According to transition-state theory on HSE06-D3(BJ)//r²SCAN+rVV10, the reaction O-H* + Ru(EtCp)(dmpd) → O-Ru(EtCp)* + Hdmpd (Ru(EtCp)(dmpd) = (2,4-dimethylpentadienyl)(ethylcyclopentadienyl)ruthenium) at a full inhibitor layer of bis(dimethylamino)dimethylsilane (bound by SiMe2(NMe2)2 + H* → SiC4H12N* + C2H7N; 0.7 per nm²) on methylated amorphous SiO2 (a model of SiOCH), with 2.8 Si-CH3 and 1.4 OH per nm² (1.45 nm² cell, gas at 10 Pa) (remark: not checked against measurements; from a constrained structure, not a true saddle; one patch of a glass that a learned potential made; the slab may have a lower form; the top may be a constrained point on the way into the layer; with estimated vibrations) has a log10 of the net rate per site in s⁻¹, ignoring competing reactions (150 °C) of -16.5, a log10 of the net rate per site in s⁻¹, ignoring competing reactions (250 °C) of -13.1 and a log10 of the net rate per site in s⁻¹, ignoring competing reactions (350 °C) of -11.1.

According to transition-state theory on rev-vdW-DF2//r²SCAN+rVV10, the reaction [C4H9S]* + Ru(EtCp)2 → EtCp* + [C4H9S]Ru(EtCp) (Ru(EtCp)2 = bis(ethylcyclopentadienyl)ruthenium) at a full inhibitor layer of butanethiol (bound by BuSH → C4H9S* + ½ H2; 5.6 per nm²), less one molecule per cell, on clean (100)-oriented TiN surface (cell footprint 1.78 nm², gas pressure set to 10 Pa) (remark: not checked against measurements; from a constrained structure, not a true saddle; the final products' energy is unknown; the reference layer relaxed to a lower form; with estimated vibrations) has a log10 of the net rate per site in s⁻¹, ignoring competing reactions (150 °C) of -52.5, a log10 of the net rate per site in s⁻¹, ignoring competing reactions (250 °C) of -42.7 and a log10 of the net rate per site in s⁻¹, ignoring competing reactions (350 °C) of -35.9.

At the transition-state theory on optB88-vdW//r²SCAN+rVV10 level, the reaction N-H* + SiH3(NSi2H6) → N-SiH2(NSi2H6)* + H2 on amorphous Si$_{3}$N$_{4}$ with 4.3×10¹⁴ cm⁻² NH$_{2}$ and 4.3×10¹⁴ cm⁻² NH (cell footprint 1.16 nm², gas pressure set to 10 Pa) (remark: r2SCAN+rVV10 missed its lab check on sticking probabilities; a lower path may exist; an unconfirmed saddle; its edge-sharing tetrahedra may be unusually reactive; one patch of a glass that a learned potential made; the slab has a lower form; with estimated vibrations) shows a log10 of the net rate per site in s⁻¹, ignoring competing reactions (150 °C) of -4.7, a log10 of the net rate per site in s⁻¹, ignoring competing reactions (250 °C) of -4.1, a log10 of the net rate per site in s⁻¹, ignoring competing reactions (350 °C) of -3.6 and a log10 of the net rate per site in s⁻¹, ignoring competing reactions (450 °C) of -3.3.

At the transition-state theory on ωB97M-V//r²SCAN+rVV10 level, the reaction O-H* + benzaldehyde → O-(benzaldehyde·H)* on a-Al$_{2}$O$_{3}$ (7.2 OH/nm²) (cell footprint 1.11 nm², gas pressure set to 10 Pa) (remark: r2SCAN+rVV10 missed its lab check on sticking probabilities; a higher saddle may lie on the way; no saddle was found; one patch of a glass that a learned potential made; other bonds change too; the path is probably at a poor site; the product can fall back, so it assumes a further step that takes 1 s; the slab has a lower form) shows a log10 of the net rate per site in s⁻¹, ignoring competing reactions (150 °C) of -5.0, a log10 of the net rate per site in s⁻¹, ignoring competing reactions (250 °C) of -6.9, a log10 of the net rate per site in s⁻¹, ignoring competing reactions (350 °C) of -8.3 and a log10 of the net rate per site in s⁻¹, ignoring competing reactions (450 °C) of -9.3.

According to transition-state theory on ωB97M-V//r²SCAN+rVV10, the reaction Mo(CO)6 → Mo(CO)5* + CO on a-HfO$_{2}$ (6.7 OH/nm²) (cell footprint 1.19 nm², gas pressure set to 10 Pa) (remark: r2SCAN+rVV10 missed its lab check on sticking probabilities; one patch of a glass that a learned potential made) has a log10 of the net rate per site in s⁻¹, ignoring competing reactions (150 °C) of -5.2, a log10 of the net rate per site in s⁻¹, ignoring competing reactions (250 °C) of -4.2, a log10 of the net rate per site in s⁻¹, ignoring competing reactions (350 °C) of -3.6 and a log10 of the net rate per site in s⁻¹, ignoring competing reactions (450 °C) of -3.1.

According to transition-state theory on r²SCAN+rVV10, the reaction HfCp(OMe)3 → Hf(C5H5)(OMe)2* + OMe* (HfCp(OMe)3 = (cyclopentadienyl)trimethoxohafnium) at a full inhibitor layer of bis(dimethylamino)dimethylsilane (bound by SiMe2(NMe2)2 → SiC4H12N* + C2H6N*; 1.3 per nm²) on clean W(110) surface (cell footprint 1.48 nm², gas pressure set to 10 Pa) (remark: not checked against measurements; a spectator ligand has slipped on or left its metal; an unconfirmed saddle; the inhibitors move aside, over an unknown barrier; the product can fall back, so it assumes a further step that takes 1 s; with estimated vibrations) has a log10 of the net rate per site in s⁻¹, ignoring competing reactions (150 °C) of -28.4, a log10 of the net rate per site in s⁻¹, ignoring competing reactions (250 °C) of -26.6 and a log10 of the net rate per site in s⁻¹, ignoring competing reactions (350 °C) of -25.4.

At the transition-state theory on rev-vdW-DF2//r²SCAN+rVV10 level, the reaction HfCp(NMe2)3 → C11H22HfN3* + H* (by C-H scission; HfCp(NMe2)3 = (cyclopentadienyl)tris(dimethylamido)hafnium) at a full inhibitor layer of 1-hexyne (bound by BuCCH → C6H9* + ½ H2; 6.1 per nm²) on clean Cu(111) surface (cell footprint 1.48 nm², gas pressure set to 10 Pa) (remark: not checked against measurements; a surface atom is drawn up, over an unknown barrier; from a constrained structure, not a true saddle; the final products' energy is unknown; with estimated vibrations) shows a log10 of the net rate per site in s⁻¹, ignoring competing reactions (150 °C) of -54.3, a log10 of the net rate per site in s⁻¹, ignoring competing reactions (250 °C) of -44.4 and a log10 of the net rate per site in s⁻¹, ignoring competing reactions (350 °C) of -37.7.

At the transition-state theory on optB88-vdW//r²SCAN+rVV10 level, the reaction Hf(OtBu)4 → C16H35HfO4* + H* (by C-H scission; Hf(OtBu)4 = tetrakis(tert-butoxo)hafnium) at a full inhibitor layer of trimethoxy(propyl)silane (bound by Si(nPr)(OMe)3 → SiC6H15O3* + ½ H2; 1.9 per nm²), less one molecule per cell, on bare Ru(0001) (1.57 nm² cell, gas at 10 Pa) (remark: not checked against measurements; assumes that the H is carried off; with estimated vibrations) shows a log10 of the net rate per site in s⁻¹, ignoring competing reactions (150 °C) of 3.8, a log10 of the net rate per site in s⁻¹, ignoring competing reactions (250 °C) of 2.5 and a log10 of the net rate per site in s⁻¹, ignoring competing reactions (350 °C) of 1.2.

According to transition-state theory on rev-vdW-DF2//r²SCAN+rVV10, the reaction Ru(EtCp)2 → C14H17Ru* + H* (by C-H scission; Ru(EtCp)2 = bis(ethylcyclopentadienyl)ruthenium) at a full inhibitor layer of pyridine (bound by pyridine → C5H4N* + ½ H2; 4.6 per nm²) on bare Mo(110) (1.54 nm² cell, gas at 10 Pa) (remark: not checked against measurements; assumes that the H is carried off; the inhibitors move aside, over an unknown barrier; with estimated vibrations) has a log10 of the net rate per site in s⁻¹, ignoring competing reactions (150 °C) of -13.9, a log10 of the net rate per site in s⁻¹, ignoring competing reactions (250 °C) of -11.6 and a log10 of the net rate per site in s⁻¹, ignoring competing reactions (350 °C) of -9.9.